First-principles data

PBEsol on HSE06 geometries gives Mn on Ga's site next to interstitial Be in wurtzite GaN (P63mc) (charge +1, spin 5/2, about Cs symmetry, nucleus: Mn with 4 N at 1.97 to 2.18 Å and 1 Be at 2.28 Å, part of the defect and with the most spin) (remark: not checked against measurements; the sign means little, as η is near 1) a ⁵⁵Mn NQCC (eQV_zz/h) of -67.1 MHz.